With transition-state theory on PBEsol, we obtain for a single In adatom on Ru(10-10) (remark: the same calculation in r2SCAN+rVV10 missed its lab check on barriers; only a scale, as the barrier is under 3 kT) a hop frequency per pathway in the easiest direction at 400 °C of 1.4e+11 s⁻¹. With rev-vdW-DF2, we obtain for the band of the Hf-O stretch of OH bonded to Hf and In (mixed with the bend of OH bonded to Ga and In; one mode per cell) at the reacting site before the step O-H* + O-HfCl3* → (O)2HfCl2* + HCl (earlier: HfCl4 binds at O-H and loses Cl as HCl) on amorphous InGaZnO4 with 6.9 OH per nm² (1.2 nm² cell) (remark: one small patch, and a learned potential made the glass) an avg. bond length (stretching bonds) of 2.064 Å. With r²SCAN, we obtain for a suspended 2.15 nm diameter [110]-oriented nanowire of Ir (Fm-3m) (temperature 300 K, axial current flow, 69 atoms in the 1D unit cell) (remark: not checked against measurements) a ballistic conductance of 69.7 G₀, a ballistic conductance per unit cross-sectional area of 1.49 ×10¹⁵ S/m², a specific ballistic conductance (G/A) divided by its bulk value of 0.743 and a ratio of electrical conductivity to that of the bulk for a common constant relaxation time of 0.468. With r²SCAN, we obtain for an extra He atom in amorphous Ti35Si22N43 (mean over cells, at the most stable site) (remark: a most stable site has a host atom moved to another place, and a lower one may have been missed; a lowest site has an imaginary mode, so a lower one may exist; a learned potential made the glass) a first-neighbour distance of He of 2.48 Å and a helium coordination number of 9.7. Calculations on boron at an interstitial site in Ti2AlN (P63/mmc) (lowest-energy site, B coordinated by 3 Al and 6 Ti) with r²SCAN yield a d_min(B-Al) of 2.09 Å, a d_min(B-Ti) of 2.70 Å and a distance between the B atom and the closest Al site of the perfect lattice of 1.72 Å. With TASK on r2SCAN geometries, we obtain for bulk GaAs (F-43m) in which 3.12% of the arsenic sites are occupied by chlorine (impurity density 6.9×10²⁰ cm⁻³) (periodic impurities in the neutral charge state, lattice vectors from r2SCAN before doping, defect point group C_2v, SOC off) (remark: not checked against measurements) a doped-to-undoped conduction band velocity ratio at the filling level for one electron per dopant, corrected for supercell band folding of 0.86, an unfolded CB spectral weight at E_F assuming 1 e⁻ per dopant of 66 %, a chlorine admixture in the conduction band at the level reached if each dopant gave one electron of 1.2 % and a pre-doping CB weight on the replaced atom at E_F for 1 e⁻ per dopant of 1.2 %. Calculations on Nb diffusion along the Σ3 (111)[1-10] symmetric tilt grain boundary in bcc Mo with RPBE (remark: the same calculation in r2SCAN missed its lab check) yield an energy of Nb in the substitutional position above its ground-state configuration there of 0.00 eV, an energy of substitutional Nb paired with an Mo-site vacancy, relative to the lowest-energy Nb state there of 0.79 eV and an energy penalty for Nb as an interstitial or interstitialcy relative to its most stable state there of 0.88 eV. With DD-r2SCAN, we obtain for a defect pair of a fluorine-for-oxygen substitution and a fluorine-for-oxygen substitution in quartz-type GeO2 (ground-state configuration in each charge state) (remark: the pair may not be bound; not checked against measurements) a relaxation volume for q = +2, E_F at the VBM of -2.8 Å³, a defect relaxation volume in charge state +2 at E_F = E_CBM of 12.3 Å³, a change in formation energy per unit tensile biaxial strain in the (001) plane for charge state +2 with the Fermi level at the valence band maximum of 16 meV/%, a strain derivative of the defect formation energy for uniaxial stress along [100] (tensile strain positive), charge state +2, E_F at the VBM, minimum over defect orientations of -20 meV/% and a maximum strain derivative of the defect formation energy over orientations, uniaxial tension along [100], charge state +2, Fermi level at the VBM of 21 meV/%. With LC-ωPBE-D3(BJ)/SMD//B3LYP-D4 with no outer waters, we obtain for the aqueous conversion of [Sn(CH2N5)(CH3N5)(OH)] (distorted trigonal pyramidal, singlet, ligand bound by 2 ring N, protonated at ring N) to [Sn(CH2N5)(CH3N5)(OH)(H2O)] (seesaw, singlet, ligand bound by 2 ring N, protonated at ring N) (balanced by liquid water; ligand, in any protonation state: 5-aminotetrazolate) (remark: not checked against measurements) a standard Gibbs free energy change at 25 °C of 37.1 kJ mol⁻¹. With r2SCAN+rVV10//rev-vdW-DF2, we obtain for SiH4 on Rh(111) with 2.5 Me-amd nm⁻² preadsorbed (1.57 nm² cell, Me-amd: N,N'-dimethylacetamidinate) (remark: the same calculation in rev-vdW-DF2 missed its lab check on clean surfaces; it may split as it lands; the slab's lower magnetic state isn't used) a surface binding energy of the adsorbate, E_b (negative if bound) of -0.17 eV. Calculations on an O vacancy with added H near the interface of Si4O5N2 on Si(001) (1.5 Å into the amorphous Si4O5N2 from interface 1) with r²SCAN (remark: one site in one model; the passivant doesn't stay bonded at the defect; not checked against measurements) yield an E_b vs. free H atom (E_F = E_V of Si, positive if bound) of 2.29 eV, a binding energy relative to an isolated H atom with the Fermi level at Si midgap (positive = bound) of 1.91 eV and a binding energy E_b with respect to a free H atom (E_F at the Si CBM, E_b > 0 if bound) of 2.13 eV. With rev-vdW-DF2, we obtain for SiHCl3 adsorbed on Ni/Si-terminated NiSi(111) precovered with 1.9 (Cp) per nm² (1.54 nm² cell) (remark: this method missed its lab check on clean surfaces) a surface binding energy of the adsorbate, E_b (negative if bound) of -0.49 eV.